DFT results

HSE gives SrGe(BO3)2 [R-3] a calculated least direct gap of 6.88 eV.
HSE gives CsPa<sub>3</sub>O<sub>2</sub>N<sub>4</sub> [P2<sub>1</sub>/c] a calculated least direct gap of 2.56 eV.
HSE gives Pb<sub>2</sub>HfO<sub>6</sub> [P4<sub>2</sub>/mnm] a calculated least direct gap of 2.10 eV and a calculated band gap with spin-orbit coupling of 2.14 eV.
r²SCAN predicts that silver plumbite [C2/c] has a calculated least direct gap of 1.90 eV.
HSE predicts that CsNaF<sub>2</sub> [Pnma] has a calculated least direct gap of 7.99 eV.
HSE gives SnGeSeS [Pmc2<sub>1</sub>] a calculated least direct gap of 1.49 eV and a calculated band gap with spin-orbit coupling of 1.23 eV.
HSE gives Ti<sub>2</sub>B<sub>2</sub>O<sub>7</sub> [C2/c] a calculated least direct gap of 4.09 eV.
HSE gives TeSO5 [P-1] a calculated least direct gap of 5.01 eV.
HSE gives MgHg<sub>2</sub>O<sub>2</sub> [R-3m] a calculated least direct gap of 1.59 eV and a calculated band gap with spin-orbit coupling of 1.07 eV.
HSE predicts that CaGeF<sub>6</sub> [R-3] has a calculated least direct gap of 9.03 eV and a calculated band gap with spin-orbit coupling of 8.98 eV.
As measured, Mg2GeO4 (Pnma) has a density of 4.018 g/cm³ (olivine, 298 K). As measured, Mg2GeO4 (spinel, Fd-3m) has an optical gap of 5.1 eV (film, spectroscopic ellipsometry). HSE gives magnesium orthogermanate [Pnma] a calculated least direct gap of 5.50 eV, a calculated band gap with spin-orbit coupling of 5.50 eV, a density of 4.03 g/cm³ and an energy above competing phases of 12 meV/atom.
HSE06+D3 gives CdClF [R-3m] a calculated least direct gap of 4.67 eV, a calculated band gap with spin-orbit coupling of 4.60 eV, a density of 4.96 g/cm³ and an energy above competing phases of 3 meV/atom.
r²SCAN gives PbHf<sub>2</sub>O<sub>6</sub> [P321] a calculated least direct gap of 2.90 eV.
When Cu2ZnSiTe4 (stannite, I-42m) is measured, the band gap is 1.47 eV (300 K, direct). When Cu2ZnSiTe4 (tetragonal) is measured, the density is 5.795 g/cm³ (from X-ray cell). HSE predicts that Cu<sub>2</sub>ZnSiTe<sub>4</sub> [I-4] has a calculated least direct gap of 1.55 eV, a calculated band gap with spin-orbit coupling of 1.20 eV, a density of 5.63 g/cm³ and an energy above competing phases of -11 meV/atom.
HSE gives Cd4ZnS5 [P3m1] a calculated least direct gap of 2.26 eV and a calculated band gap with spin-orbit coupling of 2.23 eV.
HSE predicts that zinc titanium nitride [P2<sub>1</sub>] has a calculated least direct gap of 3.27 eV.